{"formula": "β-gallium oxide", "sg": "C2/m", "case": "K_Ga center, charge +1, spin 3/2, on the Ga site with 4 O at a mean 1.84 Å, about C1 symmetry, nucleus: K with 6 O at 2.22 to 3.22 Å, part of the defect, 2.22 Å from the atom with the most spin", "xc": "HSE06", "remark": "a lower, rearranged state exists; the isotropic part lacks core polarization", "isotropic ³⁹K hyperfine coupling a [MHz]": 9.18, "axial ³⁹K hyperfine coupling b (A∥ = a + 2b) [MHz]": 2.06}
{"formula": "α-quartz silica", "case": "K_i center, charge 0, spin 1/2, about C1 symmetry, nucleus: K with 7 O at 2.40 to 2.76 Å, part of the defect, 2.93 Å from the atom with the most spin", "xc": "HSE06", "remark": "this charge is never the stable one; the isotropic part lacks core polarization", "isotropic ³⁹K hyperfine coupling a [MHz]": 2.60, "axial ³⁹K hyperfine coupling b (A∥ = a + 2b) [MHz]": 0.11}